Compound, Symmetry, Case, Functional, Remark, Result, experiment
Ga3LaPd, "I-4m2, #119", -, DFT (PBEsol), -, density of states within about 0.2 eV of the Fermi level 0.406 states/eV per atom, -
TiNbN2, P4/mmm, "-2.4% biaxial strain in the (001) plane, other dimensions held", r²SCAN+rVV10, -, density of states within about 0.2 eV of the Fermi level 0.417 states/eV per atom; mean Fermi velocity 8.315 10⁵ m/s, -
W2Co2CuAl3, Pmmm, "+1.5% biaxial strain in the (100) plane, other dimensions held", DFT (PBE), -, "density of states within about 0.2 eV of the Fermi level 0.826 states/eV per atom; energy relative to the unstrained cell 6.949 meV/atom; mean in-plane stress, positive in tension 5.346 GPa", -
NPb3Sb, "Pm-3m, #221", -, DFT (PBE), -, density 9.463 g/cm³; mean distance to the nearest neighbour 2.763 Å; lattice constant a 5.103 Å; mean distance from the Pb site to its 2 nearest neighbours 2.552 Å, -
α-tin monoxide, -, -1.5% equibiaxial strain in (001), PBE+D3(BJ), without LO-TO splitting, top optical phonon 478 cm⁻¹, -
NbReS2Se2, "P-6m2, #187", -3% equibiaxial strain in (0001), DFT (LDA), -, density of states within about 0.2 eV of the Fermi level 0.805 states/eV per atom, -
AlAsIn2P2, "P3m1, #156", -, DFT (PBEsol), -, calculated smallest direct gap 0.637 eV, -
AlAsInSb, "Pmm2, #25", -1.2% equibiaxial strain in (001), PET-MAD-S 1.6 (machine-learned potential), -, volume 28.4 Å³ per atom, -
HfZrTiSiO8, P2, "+2% biaxial strain in the (100) plane, other dimensions held", DFT (r2SCAN), doubtful, hole mass (harmonic mean over directions) 3.042 m_e; energy relative to the unstrained cell 12.04 meV/atom, -
LaY, "R3m, #160", -1.5% equibiaxial strain in (0001), DFT (r2SCAN), -, calculated band gap 0.00 eV, "unstrained LaY (phase not stated): band gap = 0 eV (a metal, no gap)"
As3B2Ga, "P3m1, #156", -, DFT (PBEsol), -, volume 16.4 Å³ per atom, -
GaO8P2Sc, "P-4, #81", +1% equibiaxial strain in (001), DFT (PBE), -, mean electron mass 0.70 electron masses, -
FeMn2O8Ta2, "C2/c, #15", -, DFT (r2SCAN), -, net moment 0.00 μB per atom, -
CdPbS2, "R3m, #160", external pressure of 4 GPa, DFT (PBE), -, change in volume -8.422 %, -
GaAlPSb, R3m, -, DFT (PBEsol), doubtful: the gap is so narrow that the bands may be inverted, hole mass (harmonic mean over directions) 0.125 m_e, -
CrSb2Zr, "P-3m1, #164", -, SevenNet-l3i5 (machine-learned potential), not the ground state, shear modulus (Hill average) 28.76 GPa; Young's modulus (Hill average) 74.76 GPa; elastic constant C11 93.13 GPa; elastic constant C12 57.75 GPa; elastic constant C13 50.88 GPa; elastic constant C33 67.28 GPa, -
La3V3Tl2C2, P-4m2, -, DFT (r2SCAN), -, density of states within about 0.2 eV of the Fermi level 0.376 states/eV per atom; spin polarisation near the Fermi level 60.92 %; largest spin moment on one atom 2.434 μB, -
AlLaO6Sc2, "R3, #146", -, HSE03, -, calculated band gap 5.57 eV, -
AsSbSeTe2, -, sheet, PW91, -, calculated band gap 0.42 eV, -
Au3Mn2Ni3, "P-4m2, #115", -, DFT (PBE), -, density 12.76 g/cm³; mean distance to the nearest neighbour 2.672 Å; lattice constant a 3.831 Å; lattice constant c 7.776 Å; mean distance from the Au site to its 12 nearest neighbours 2.738 Å, -
Ge3Ni4Pt4V5, "Pm, #6", -, DFT (PBEsol), -, net moment 0.07 μB per atom, -
Ge2Sn, P-3m1, -, DFT (PBEsol), -, density of states within about 0.2 eV of the Fermi level 0.057 states/eV per atom, -
anatase-type zirconia, -, -2% equibiaxial strain in (110), DFT (PBE), -, mean electron mass 0.60 electron masses, -
Ti2W5, "Fmmm, #69", -, PET-OMAD-S (machine-learned potential), -, lowest optical phonon at the zone centre (negative if imaginary) 36.76 cm⁻¹, -
Bi2FeO6Ru, "R3, #146", "uniaxial [0001] strain of +1.6%, laterally clamped", DFT (PBE), -, mean distance to the nearest neighbour 2.089 Å; shortest distance from Ru to its first shell of neighbours 2.054 Å; longest distance from Ru to its first shell of neighbours 2.055 Å, -
B2CoMnNi2, "Cm, #8", -, DFT (PBEsol), -, volume 8.6 Å³ per atom, -
AgAlSeS, I212121, -, DFT (LDA), doubtful, hole mass (harmonic mean over directions) 0.511 m_e, -
O3Sn2Zn, "P4/nmm, #129", -, DFT (LDA), -, volume 16.2 Å³ per atom, -
6H-SiC, P63mc, -, RPBE, doubtful: it includes the strain energy of another functional's geometry, energy of formation -0.23 eV per atom, "formation enthalpy = -65.2 kJ/mol (6H, 298 K)"
Mo2S3Se, "P3m1, #156", uniaxially strained by -1% along [0001], PBE+D3(BJ), -, mean electron mass 0.57 electron masses, -
In4SSe3, "R3m, #160", -0.8% equibiaxial strain in (0001), r²SCAN+D3(BJ), -, calculated band gap 0.77 eV, -
Hf3N4Ti, "Pmm2, #25", -, DFT (PBE), -, volume 11.2 Å³ per atom, -